Computed values

formula & theory & work of separation [J/m²] & shortest distance across [Å] & interface dipole [eV] \\
\hline
monoclinic Li$_{3}$TaO$_{4}$(001) covered by tetragonal Cu$_{2}$CdGeSe$_{4}$(001) & r²SCAN+rVV10 & 0.59 & 1.96 & 0.20 \\